At the r2SCAN-D4//ωB97X-D3(BJ) level, dissociative electron attachment to gas-phase VO(NH2)3 producing VO(NH2)2⁻ and NH2 (remark: not checked against measurements) shows a 0 K thermochemical threshold energy of 2.63 eV.
At the r2SCAN-D4//ωB97X-D3(BJ) level, the gas-phase dissociative ionization e⁻ + Ga(NEtMe)2 → Ga(NEtMe)⁺ + NEtMe + 2 e⁻ (remark: not checked against measurements) shows a 0 K thermochemical threshold energy of 8.25 eV.
According to r2SCAN+rVV10, the band of the Si-C stretch of CH3 bonded to Si (mixed with the motion of the slab's own bonds; 4 modes per cell) on amorphous SiO2 with 4.1 Si-CH3 per nm² (1.5 nm² cell) (remark: one small patch, and a learned potential made the glass; less sure, as it couples to atoms that were held) has a proportion of the band due to the named motion of 59 %.
At the rev-vdW-DF2 + harmonic transition-state theory level, diffusion of O toward the bulk at the Al-terminated θ-CuAl2(001) surface (9.6 O/nm² (7/cell), weakest-bound adatom, surface → subsurface (≤ 2.15 Å deep), most stable site of each, rest on the surface) (remark: not checked against measurements; the layer reconstructs the surface, and other reconstructions may be lower; a whole plane shifted sideways, so it may depend on the slab's size) shows a log₁₀ k (T = 200 °C, k in s⁻¹) of 4.5, a log₁₀ k (T = 300 °C, k in s⁻¹) of 6.0 and a log₁₀ k (T = 400 °C, k in s⁻¹) of 7.0.